First-principles data

r²SCAN run on TlF3 (Pnma) finished: ΔHf = -2.01 eV per atom [expt.: formation enthalpy = -573 kJ/mol (orthorhombic)]
r2SCAN+rVV10 run on Cd2ZnS3 (Imm2) finished: ΔHf = -0.84 eV per atom
r2SCAN+rVV10 run on Ta4BTe8 (Pbam) finished: ΔHf = -0.47 eV per atom
r²SCAN run on NaPO3 (P-1) finished: ΔHf = -2.40 eV per atom [expt.: NaPO3 (phase not stated): formation enthalpy = -1208 kJ/mol (298 K)]
r²SCAN run on SrAg2In3 (C2/m) finished: ΔHf = -0.32 eV per atom
r²SCAN run on WBe8Sn3Si4As16 (I-4) finished: ΔHf = -0.18 eV per atom
r²SCAN run on YMnIr (Imma) finished: ΔHf = -0.67 eV per atom
r²SCAN run on YAl (Cmcm), non-spin-polarized finished: ΔHf = -0.46 eV per atom
r²SCAN run on Pm15BiSe8O48 (P1) finished: ΔHf = -2.41 eV per atom
r²SCAN run on KNi2Si (Pmmn) finished: ΔHf = -0.18 eV per atom
r²SCAN run on ZrSi (Fm-3m) finished: ΔHf = -0.75 eV per atom [expt.: ZrSi (FeB type, Pnma): formation enthalpy = -37 kcal/mol, or -0.802 eV/atom (298 K)]
r²SCAN run on Ac2HgZn (Fm-3m) finished: ΔHf = -0.40 eV per atom
r2SCAN+rVV10 run on HgSn4S8 (R-3m) finished: ΔHf = -0.43 eV per atom
PBEsol run on BeGa2S4 (I-4) finished: ΔHf = -0.81 eV per atom
PBEsol run on HfRh3B (Pm-3m) finished: ΔHf = -0.78 eV per atom
r2SCAN+rVV10 run on Ta3NbSe2 (P4mm) finished: ΔHf = -0.58 eV per atom
r2SCAN+rVV10 run on KNaAg2GeS4 (F222) finished: ΔHf = -0.73 eV per atom
r2SCAN+rVV10 run on KAgBi2O4 (C2/m) finished: ΔHf = -1.19 eV per atom
r²SCAN run on NiIrIn (C2/m) finished: ΔHf = -0.03 eV per atom
r²SCAN run on YIr3Ga2 (P6/mmm) finished: ΔHf = -0.71 eV per atom
r²SCAN run on Gd3ScMo6O24 (P1) finished: ΔHf = -2.67 eV per atom
r²SCAN run on La3Si2O (C2/c) finished: ΔHf = -1.50 eV per atom
r²SCAN run on Nd2Ga2Sb (R-3m) finished: ΔHf = -1.02 eV per atom
HSEsol run on Cd8InAl7Sb8Te8 (P1) finished: ΔHf = -0.38 eV per atom
r2SCAN+rVV10 run on KBaAsO4 (Pnma) finished: ΔHf = -2.35 eV per atom
r²SCAN run on ZrFe2Si2 (I4/mmm), non-spin-polarized finished: ΔHf = -0.48 eV per atom
r2SCAN+rVV10 run on β-MnO2 (P42/mnm) finished: ΔHf = -2.08 eV per atom [expt.: formation enthalpy = -124.2 kcal/mol (pyrolusite, 298 K)]
r2SCAN+U run on LiMg3VO5 (Cm) finished: ΔHf = -2.81 eV per atom
r²SCAN run on spinel LiAl5O8 finished: ΔHf = -3.23 eV per atom
r2SCAN+rVV10 run on RbTbTe2 (R-3m) finished: ΔHf = -1.66 eV per atom
r2SCAN+rVV10 run on TlGe3SbTe5 (R3m) finished: ΔHf = -0.11 eV per atom
PBEsol run on YCu2Zn9 (I41/amd) finished: ΔHf = -0.25 eV per atom